DFT results

At the r2SCAN level, La4Mg7Si6 (C2/m) shows a PDOS(EF) of lanthanum 5d orbitals per eV per atom of La of 0.87, a PDOS(EF) of lanthanum 4f orbitals per eV per atom of La of 0.071 and a PDOS(EF) of silicon 3p orbitals per eV per atom of Si of 0.18.
At the r²SCAN+SOC level, cubic BP shows a split-off energy Δso of 0.040 eV, a valence-band spin-splitting energy of 0.00 meV and a conduction band spin-splitting energy of 0.00 meV.
At the r²SCAN+U level, monoclinic VOF (P2_1/c) shows a conduction-band effective mass of 9.30 mₑ.
At the r²SCAN+rVV10 shifted to the HSE06 gap level, RbTl2Br4 (P2/m) shows a theoretical absorption onset energy minus bandgap of 0.17 eV, a photon energy at which the direct absorption coefficient reaches 10 μm⁻¹ of 0.75 eV, a 589 nm absorption coefficient due to k-conserving transitions of 0.014 per μm and a limiting efficiency of a 0.5-micrometre-thick solar cell based on the direct absorption spectrum of 6.8 %.
According to r2SCAN, CrMnGa (I4mm) has a Vzz at the Cr nucleus of -1.03 ×10²¹ V/m², a ηQ(Cr) of 0.00, a magnitude of the Cr quadrupole coupling constant of 3.75 MHz, a highest pure quadrupole resonance frequency of chromium of 1.88 MHz, a Vzz at the Mn nucleus of -0.95 ×10²¹ V/m² and a ηQ(Mn) of 0.00.
At the r2SCAN level, TaNb3In2C2 (P3m1) shows a Vzz at the Ta nucleus of 10.4 ×10²¹ V/m², a ηQ(Ta) of 0.00, a magnitude of the Ta quadrupole coupling constant of 800 MHz and a highest pure quadrupole resonance frequency of tantalum of 171 MHz.
According to r2SCAN, orthorhombic calcium nickel phosphide (CaNi5P2) (Immm) has a Vzz at the Ca nucleus of 0.76 ×10²¹ V/m², a ηQ(Ca) of 0.46, a magnitude of the Ca quadrupole coupling constant of 0.751 MHz, a highest pure quadrupole resonance frequency of calcium of 0.157 MHz, a Vzz at the P nucleus of 2.76 ×10²¹ V/m² and a ηQ(P) of 0.42.
According to r2SCAN, Ru2HfSi (P4/mmm) has a magnitude of the Hf quadrupole coupling constant of 518 MHz, a highest pure quadrupole resonance frequency of hafnium of 111 MHz, a Vzz at the Si nucleus of 2.16 ×10²¹ V/m² and a ηQ(Si) of 0.00.
According to r2SCAN, orthorhombic Ir-Pd-Zn compound IrPd5Zn6 (Cmmm) has a volume-specific absorption cross-section σ_abs/V of a small sphere in H₂O (400–700 nm) of 22 μm²/μm³ and a volume-specific absorption cross-section σ_abs/V of a small sphere in H₂O (700–1350 nm) of 6.3 μm²/μm³.
According to r²SCAN+U, trigonal cadmium tin vanadium fluoride (CdSnVF6) (P-31c) has a magnetic moment of 0.33 μB per atom.
According to r2SCAN, triclinic Mg-Au-In compound MgAu5In4 (P1) has an Au 5d PDOS per atom integrated over occupied states of 9.7, an occupied Au 5d band centre relative to EF of -4.87 eV, an In 5s PDOS per atom integrated over occupied states of 1.4, an occupied In 5s band centre relative to EF of -5.33 eV, an In 5p PDOS per atom integrated over occupied states of 2.1 and an occupied In 5p band centre relative to EF of -3.77 eV.
At the r²SCAN+U level, Ba2LaCo2TaO8 (P2/m) shows an electron effective mass along [010] of 0.31 mₑ and an electron effective mass along the a axis of 0.31 mₑ.
According to r²SCAN+rVV10, orthorhombic Np(PO4)F2 (Pmmn) has an in-plane hole effective mass of 3.3 mₑ, a mdh* of 3.4 mₑ, a hole effective density of states (Nv) at 300 K of 1.6e+20 per cm³, a ΔE to next VB (same spin) of 0.13 eV and an energy distance to the opposite-spin VBM of 1.39 eV.
At the r2SCAN level, NbPd2Zn (P4/mmm) shows a free-carrier plasma energy without interband screening of 5.55 eV, a minimum Drude plasma frequency over polarization directions of 5.37 eV, a lowest plasmon energy ħω_pl of 11.71 eV, a plasmonic quality factor −ε1/ε2 at 633 nm of 0.29, a solar energy absorption of an opaque layer of 37 % and a T_vis of a 10 nm film of 24 %.
According to r²SCAN+rVV10, orthorhombic AlOCl (Pca2_1) has a mdh* of 3.0 mₑ, a hole effective density of states (Nv) at 300 K of 1.3e+20 per cm³ and a valence-band separation Ev1 − Ev2 of 0.05 eV.
According to r²SCAN+rVV10, tetragonal potassium promethium telluride (KPmTe4) (P4/nbm) has a cell volume per atom of 34.4 Å³/atom.
At the r²SCAN shifted to the HSE06 gap level, monoclinic zinc tin oxide (Zn2Sn3O8) (C2/m) shows a RI (long-wavelength limit) of 1.91, an electronic dielectric constant of 3.66, a refractive index at 589 nm of 1.95, a birefringence in the long-wavelength limit of 0.058, a Δn(589 nm) of 0.054 and a V-number of 31.
At the r2SCAN level, tetragonal Mg-Cu-Ga compound Mg4CuGa (I422) shows a shear modulus G of 20.5 GPa, a tensile modulus of 55.0 GPa, a Poisson's ratio ν of 0.34, a crystal density of 3.38 g/cm^3, a modulus of hydrostatic compression of 56.8 GPa and a Ranganathan–Ostoja-Starzewski anisotropy index of 2.6.
According to r2SCAN, orthorhombic Sc-Mg-Au compound ScMg5Au6 (Immm) has an elastic modulus c11 of 158 GPa, an elastic modulus c12 of 78.3 GPa, an elastic modulus c13 of 45.7 GPa, an elastic modulus c22 of 119 GPa, an elastic modulus c23 of 83.8 GPa and an elastic modulus c33 of 157 GPa.
According to r²SCAN+SOC, cubic strontium scandium vanadium oxide (Sr2ScVO6) (Fm-3m) has a split-off energy Δso of 0.018 eV, a valence-band spin-splitting energy of 0.00 meV, a spin-splitting coefficient αVB of 0.00 eV Å, a conduction band spin-splitting energy of 0.00 meV and a spin-splitting parameter α of the conduction band of 0.00 eV Å.
According to HSE06, cubic iridium silicide (IrSi64) (P-43m) has a magnitude of the largest Ir magnetic moment within atomic spheres of 0.33 μ_B.
At the r2SCAN level, monoclinic barium platinum indium germanide (Ba2Pt6InGe) (C2/m) shows a shear modulus G of 32.9 GPa, a tensile modulus of 88.5 GPa, a Poisson's ratio ν of 0.34, a crystal density of 11.8 g/cm^3, a modulus of hydrostatic compression of 93.1 GPa and a Ranganathan–Ostoja-Starzewski anisotropy index of 0.25.
According to r2SCAN, hexagonal niobium nickel aluminum silicide (Nb3NiAl3Si2) (P-62m) has a volume-specific absorption cross-section σ_abs/V of a small sphere in H₂O (400–700 nm) of 13 μm²/μm³ and a volume-specific absorption cross-section σ_abs/V of a small sphere in H₂O (700–1350 nm) of 3.0 μm²/μm³.
According to r2SCAN, triclinic NdMoO4Br (P-1) (remark: 4f levels left out) has a convex hull distance ΔE_hull of 0.0 meV per atom and a crystal density of 4.79 g/cm^3.